DFT results

Crystal, Space group, Theory, Remark, Result
trigonal WVSi₂C₄, No. 156, PET-OMAD-S (machine-learned potential), -, shear modulus (Hill average) 75.95 GPa; Young's modulus (Hill average) 204.2 GPa; elastic constant C11 345.8 GPa; elastic constant C12 133.7 GPa; elastic constant C13 151.6 GPa; elastic constant C33 418.4 GPa
orthorhombic Mn₂Mg₂SiGe, No. 74, SevenNet-0 (machine-learned potential), not the ground state, shear modulus (Hill average) 18.65 GPa; Young's modulus (Hill average) 51.09 GPa; highest zone-centre vibration of the computed cell 319.5 cm⁻¹; energy of mixing from MgMnSi and MgMnGe in the P4/nmm structure 1.076 meV/atom; Poisson's ratio (Hill average) 0.370; longitudinal speed of sound in a polycrystal 4.434 km/s